DFT results

[HSE] wurtzite GaN, scandium replacing gallium, neutral (remark: from a small supercell, whose images affect the defect strongly): distance between Sc and its 3 nearest N neighbours = 2.05 Å, harmonic scandium–nitrogen stretch constant for the 3 closest nitrogen atoms = 10.4 eV/Å², 4th shortest Sc–N interatomic distance = 2.07 Å, spring constant along the line from scandium to the 4th closest nitrogen atom = 9.0 eV/Å²